1. tetragonal Sr2Pt3AuGa4 [P-4m2]: DFT (LDA) (remark: doubtful) density of electronic states g(E) within roughly 0.2 eV on either side of the Fermi level 0.490 states/eV per atom
2. trigonal MgSnZnSe3 [P3m1]: DFT-PBEsol density of electronic states g(E) within roughly 0.2 eV on either side of the Fermi level 0.062 states/eV per atom
3. orthorhombic Cr2B3 [Cmcm], ε_[010] = +1%, uniaxial: BEEF-vdW density of electronic states g(E) within roughly 0.2 eV on either side of the Fermi level 0.657 states/eV per atom, elastic strain energy 1.133 meV/atom, applied uniaxial stress (σ > 0 for tension) 5.121 GPa
4. rhombohedral V2Mn3CoSn2 [R3m]: WC (remark: doubtful: the average over energy may be far from the value at the Fermi level itself, and can even change the other way) density of electronic states g(E) within roughly 0.2 eV on either side of the Fermi level 0.431 states/eV per atom
5. Ir2InB [Cmcm]: rSCAN density of electronic states g(E) within roughly 0.2 eV on either side of the Fermi level 0.279 states/eV per atom
6. rock-salt YSe [Fm-3m], +1.6% uniaxial strain along [001]: hybrid DFT (HSE06) density of electronic states g(E) within roughly 0.2 eV on either side of the Fermi level 0.451 states/eV per atom, mean carrier speed at the Fermi energy 9.211 10⁵ m/s, elastic strain energy 3.306 meV/atom, applied uniaxial stress (σ > 0 for tension) 2.840 GPa
7. cubic antimony (Sb) [Im-3m], 4 GPa: GW (G0W0@PBE) density of electronic states g(E) within roughly 0.2 eV on either side of the Fermi level 0.573 states/eV per atom, mean carrier speed at the Fermi energy 15.32 10⁵ m/s
8. tetragonal RhPdBi [P4/nmm]: hybrid DFT (HSE06) density of electronic states g(E) within roughly 0.2 eV on either side of the Fermi level 0.162 states/eV per atom